ordered Ga₀.₅Al₀.₅As (space group P3m1, No. 156), neutral vacancy on the As sublattice (site 5 of 6), supercell size: 36 atoms | r2SCAN | average nearest-neighbor outward relaxation at the defect site: -0.219 angstrom | largest displacement of a host atom: 0.297 angstrom
orthorhombic lithium thiogallate, neutral antisite Li on the S sublattice (site 1 of 2), pure-element reservoirs, 32-atom supercell | r2SCAN | defect formation enthalpy ΔHf: 2.54 eV